Computed values

Formula & Space group & System & Functional & Remark & Result & observed \\
\hline
R-Nb$_{2}$O$_{5}$ & - & +2.4% uniaxial strain along [001] & GLLB-SC & - & electron effective mass 0.89 m_0 & unstrained Nb2O5 (phase not stated): electron mass 3 m_e (density-of-states) \\
Ba$_{2}$Fe$_{2}$O$_{5}$ & P4/mmm & - & PBEsol & not the ground state; doubtful & formation enthalpy -2.00 eV/atom & - \\
Ni3Se2 & Cmcm & - & PET-OMat-S (machine-learned potential) & - & formation enthalpy -0.16 eV/atom & Ni3Se2 (R32): formation enthalpy -179.5 kJ/mol (298.15 K, direct reaction calorimetry) \\
In$_{2}$Hf$_{3}$N$_{4}$ & P$\bar{3}$m1 & - & PBEsol & - & cell volume per atom 13.4 Å^3/atom & - \\
Nb$_{3}$AlN$_{2}$ & P6$_{3}$/mmc & - & MS0 & - & DOS within ~0.4 eV of E$_{F}$ 0.561 states/eV per atom & - \\
Ag2CoI4 & P-42m & spins 120° spiral & r²SCAN+rVV10 & - & magnetic moment per atom 0.00 μB/atom & - \\
Ir$_{3}$Co & Imm2 & spins up-up-down & OFR2 & - & DOS within ~0.4 eV of E$_{F}$ 1.187 states/eV per atom; spin polarisation of the electronic states near the Fermi level -4.70 %; largest atomic spin magnetic moment 1.787 μB; E − E(parallel-spin start) 65.40 meV per Co atom & - \\
HfSiC2 & R3m & +2.25% uniaxial strain along [0001] & PBEsol & - & optical absorption threshold at 10 per micron 1.637 eV; R at 589 nm 37.51 %; real part of the complex refractive index at 589 nm 3.793; optical constant k at λ = 589 nm 1.143; real part of the complex refractive index at 193 nm 2.197; optical constant k at λ = 193 nm 2.093 & - \\
CuGaSnSe$_{4}$ & I$\bar{4}$ & +1% biaxial strain in the (001) plane & PBEsol & - & calculated direct band gap 0.374 eV & - \\
Pd2CuGa & P4/mmm & +1.6% biaxial strain in the (001) plane, other dimensions held & PBEsol & - & softest optical mode frequency at q = 0 (negative if unstable) 104.1 cm-1 & - \\
Cs2PbF2Br4 & I4/mmm & - & PBEsol & - & formation enthalpy -1.64 eV/atom & - \\
NiAg & Pmma & - & HISS & doubtful: the cell isn't fully relaxed & DOS within ~0.2 eV of E$_{F}$ 0.263 states/eV per atom; spin polarisation of the electronic states near the Fermi level -3.35 %; largest atomic spin magnetic moment 1.017 μB & - \\